| formula | case | theory | remark | transition level above valence band of SnO (+2/+1) [eV] |
|---|---|---|---|---|
| near-interfacial O vacancy in the am-Al$_{2}$O$_{3}$/SnO(001) heterostructure | 3-coordinated site (all Al) in amorphous Al$_{2}$O$_{3}$, 3.8 Å away from interface 2 | TASK | one site in one model; one charge is only metastable; a nearby site is lower; a lower state of another sort isn't counted; not converged with the cell's size; a lower structure may be missing; the same calculation in HSE06 missed its lab check | -1.27 |